DFT results

N on O's site in amorphous InGaZnO4, at an O site originally bonded to Ga at 1.83 Å, Ga at 1.85 Å, Zn at 1.96 Å by DD-PBE0 (remark: a learned potential made the glass; not checked against measurements, and a related check on crystals missed; a single hole may be bound too weakly; one site in one model) => (+/0) charge transition level below the CBM 1.78 eV, (0/-) charge transition level below the CBM 0.93 eV, (+/0) charge transition level above the VBM 1.73 eV, (0/-) charge transition level above the VBM 2.58 eV
interstitial O in amorphous Ga-Zn oxide (Ga:Zn = 5:1), at a site where it rests at charge 0 as a peroxide ion, with O bonded to Ga at 1.82 Å, and O bonded to Zn at 1.92 Å, Ga at 1.92 Å by DD-PBE0 (remark: a learned potential made the glass; not checked against measurements, and a related check on crystals missed; a single hole may be bound too weakly; one site in one model) => (0/-) charge transition level below the CBM 2.07 eV, (-/2-) charge transition level below the CBM 2.46 eV, (0/-) charge transition level above the VBM 2.74 eV, (-/2-) charge transition level above the VBM 2.35 eV
N_O defect in a-In-Ga-Zn-O with a cation ratio of In:Ga:Zn = 3:1:1, at the position of a host O atom formerly bound to In (2.03 Å), In (2.06 Å) and In (2.09 Å) by HSE (remark: a learned potential made the glass; not checked against measurements, and a related check on crystals missed; a single hole may be bound too weakly; one site in one model) => (+/0) charge transition level below the CBM 0.09 eV, (0/-) charge transition level below the CBM 0.26 eV, (+/0) charge transition level above the VBM 2.03 eV, (0/-) charge transition level above the VBM 1.86 eV
nitrogen substituting for oxygen in amorphous indium gallium oxide with In:Ga = 2:1, O site, first coordination shell in the undefected structure: 2 Ga (1.87, 1.92 Å) + 1 In (2.24 Å) by DD-PBE0 (remark: a learned potential made the glass; not checked against measurements, and a related check on crystals missed; one site in one model; may include the glass's own relaxation) => (+/-) charge transition level below the CBM 0.59 eV, (+/-) charge transition level above the VBM 2.62 eV